DFT results

At the r²SCAN+rVV10 level, Rb3TaSe5 in P63/m shows a magnetic moment of 0.00 Bohr magnetons per atom.